Calculated properties

LAK on r2SCAN geometries run on a-InGaZnO4 (cooling rate 270 K/ps), In atom (with a share of the trapped electrons; neighbours O at 2.11, 2.18, 2.19, 2.44 and 2.58 Å; nearest metal Ga at 2.72 Å; 1.71 Å from the defect) at an O vacancy (charge 0; the missing O was bonded to 2 In and 1 Ga; nearest metals Ga at 1.6 Å, In at 1.7 Å, In at 2.5 Å, In at 3.5 Å and In at 3.5 Å) (remark: such values missed their lab check, which had only other elements; a learned potential made the glass) finished: C_Q(¹¹⁵In) = 163 MHz, EFG asymmetry parameter η = 0.48
r²SCAN run on amorphous ternary oxide containing indium and gallium in a mole ratio of 2 to 1, In atom (bonded to 5 O at 1.99 to 2.23 Å), defect-free, quenched sample 1 (remark: such values missed their lab check, which had only other elements; a learned potential made the glass; the sign means little, as η is near 1) finished: C_Q(¹¹⁵In) = 210 MHz, EFG asymmetry parameter η = 0.98
r²SCAN run on amorphous multicomponent oxide with In, Ga and Zn cations in a mole ratio of 4:1:1, In atom (bonded to 5 O; 3.98 Å from the defect) (the lower in coupling of 2 such) at an O vacancy (charge 0; the missing O was bonded to 2 In and 1 Ga; nearest metals In at 1.6 Å, In at 1.8 Å, Ga at 2.8 Å, In at 3.2 Å and In at 3.9 Å) (remark: such values missed their lab check, which had only other elements; a learned potential made the glass; includes a lasting rearrangement of the glass; the sign means little, as η is near 1) finished: C_Q(¹¹⁵In) = -310 MHz, EFG asymmetry parameter η = 0.97
r²SCAN run on amorphous multicomponent oxide with In, Ga and Zn cations in a mole ratio of 2:1:1, In atom (bonded to 6 O; 2.54 Å from the defect) at interstitial H (charge +1; as a hydroxyl; nearest metals Ga at 2.4 Å, In at 2.5 Å, Zn at 2.6 Å, In at 2.6 Å and Zn at 3.0 Å) (remark: such values missed their lab check, which had only other elements; a learned potential made the glass; the sign means little, as η is near 1) finished: C_Q(¹¹⁵In) = -208 MHz, EFG asymmetry parameter η = 0.99
HSE06 on r2SCAN geometries run on amorphous ternary oxide containing indium and zinc in a mole ratio of 5 to 1, In atom (bonded to 5 O; 2.84 Å from the defect) at interstitial H (charge -1; as a hydroxyl; nearest metals Zn at 2.5 Å, In at 2.6 Å, In at 2.8 Å, In at 2.9 Å and In at 2.9 Å) (remark: such values missed their lab check, which had only other elements; a learned potential made the glass; it may ionize in a larger cell; metals trap two of the electrons, and in HSE06 such forms are almost never as stable as charge +1; includes a lasting rearrangement of the glass; the sign means little, as η is near 1) finished: C_Q(¹¹⁵In) = -347 MHz
LAK on r2SCAN geometries run on amorphous ternary oxide containing indium and gallium in a mole ratio of 3 to 1, In atom (bonded to 6 O; 3.55 Å from the defect) at interstitial H (charge +1; as a hydroxyl; nearest metals In at 2.7 Å, In at 2.8 Å, In at 2.8 Å, Ga at 3.0 Å and In at 3.2 Å) (remark: such values missed their lab check, which had only other elements; a learned potential made the glass; includes a lasting rearrangement of the glass) finished: C_Q(¹¹⁵In) = -140 MHz
LAK on r2SCAN geometries run on amorphous In-Ga oxide (In:Ga = 1:1), In atom (bonded to 4 O; to 5 O without the defect; 3.55 Å from the defect) at an O vacancy holding two H (charge +2; as one H on metal and a hydroxyl; the missing O was bonded to 1 In and 2 Ga; nearest metals Ga at 1.8 Å, Ga at 1.9 Å, In at 2.4 Å, Ga at 3.4 Å and In at 3.8 Å) (remark: such values missed their lab check, which had only other elements; a learned potential made the glass; the sign means little, as η is near 1) finished: C_Q(¹¹⁵In) = -281 MHz
r²SCAN run on amorphous multicomponent oxide with In, Ga and Zn cations in a mole ratio of 1:1:2, In atom (bonded to 4 O; to 5 O without the defect; 2.37 Å from the defect) at an O vacancy (charge +2; the missing O was bonded to 2 In and 2 Zn; nearest metals Zn at 2.0 Å, In at 2.4 Å, In at 2.4 Å, Zn at 3.0 Å and Ga at 3.4 Å) (remark: such values missed their lab check, which had only other elements; a learned potential made the glass; includes a lasting rearrangement of the glass) finished: C_Q(¹¹⁵In) = 542 MHz, EFG asymmetry parameter η = 0.40
r2SCAN with semicore states run on amorphous In-Ga-Zn oxide (In:Ga:Zn = 1:4:1), In atom (bonded to 6 O at 2.06 to 2.62 Å), defect-free, quenched sample 2 (remark: such values missed their lab check, which had only other elements; a learned potential made the glass) finished: C_Q(¹¹⁵In) = -164 MHz
HSE06 on r2SCAN geometries run on amorphous In-Zn oxide (In:Zn = 2:1), In atom (bonded to 6 O; 3.80 Å from the defect) at an O vacancy (charge 0; the missing O was bonded to 3 In; nearest metals In at 1.7 Å, In at 1.8 Å, In at 2.8 Å, In at 3.3 Å and In at 3.7 Å) (remark: such values missed their lab check, which had only other elements; a learned potential made the glass) finished: C_Q(¹¹⁵In) = 140 MHz
LAK on r2SCAN geometries run on amorphous multicomponent oxide with In, Ga and Zn cations in a mole ratio of 3:1:2, In atom (bonded to 6 O; 3.16 Å from the defect) at interstitial H (charge -1; as H on metal; nearest metals Zn at 1.6 Å, In at 2.1 Å, Zn at 2.6 Å, Zn at 2.7 Å and Zn at 3.1 Å) (remark: such values missed their lab check, which had only other elements; a learned potential made the glass; usually not the lowest form at this charge) finished: C_Q(¹¹⁵In) = -354 MHz
r²SCAN run on amorphous multicomponent oxide with In, Ga and Zn cations in a mole ratio of 3:1:1, In atom (bonded to 4 O; to 5 O without the defect; 2.71 Å from the defect) at an O vacancy (charge 0; the missing O was bonded to 3 In and 1 Ga; nearest metals Ga at 1.6 Å, In at 1.8 Å, In at 2.4 Å, In at 2.7 Å and In at 3.4 Å) (remark: such values missed their lab check, which had only other elements; a learned potential made the glass) finished: C_Q(¹¹⁵In) = 258 MHz, EFG asymmetry parameter η = 0.13
r²SCAN run on amorphous multicomponent oxide with In, Ga and Zn cations in a mole ratio of 5:1:3, In atom (bonded to 6 O at 2.12 to 2.35 Å), defect-free, quenched sample 1 (remark: such values missed their lab check, which had only other elements; a learned potential made the glass) finished: C_Q(¹¹⁵In) = -149 MHz, EFG asymmetry parameter η = 0.37
HSE06 on r2SCAN geometries run on amorphous multicomponent oxide with In, Ga and Zn cations in a mole ratio of 2:1:2, In atom (bonded to 5 O and 1 H; to 6 O without the defect; 2.31 Å from the defect) at an O vacancy holding one H (charge -1; as H on metal; the missing O was bonded to 2 In, 1 Ga and 1 Zn; nearest metals Zn at 1.9 Å, In at 2.0 Å, In at 2.5 Å, Ga at 2.6 Å and Zn at 3.2 Å) (remark: such values missed their lab check, which had only other elements; a learned potential made the glass; metals trap two of the electrons, and in HSE06 such forms are almost never as stable as charge +1) finished: C_Q(¹¹⁵In) = 212 MHz
HSE06 on r2SCAN geometries run on amorphous In-Ga oxide (In:Ga = 1:5), In atom (bonded to 5 O at 2.08 to 2.20 Å), defect-free, quenched sample 1 (remark: such values missed their lab check, which had only other elements; a learned potential made the glass) finished: C_Q(¹¹⁵In) = 339 MHz
r2SCAN with semicore states run on a-In2O3, In atom (bonded to 6 O at 2.10 to 2.28 Å), defect-free, quenched sample 3 (remark: such values missed their lab check, which had only other elements; a learned potential made the glass) finished: C_Q(¹¹⁵In) = 140 MHz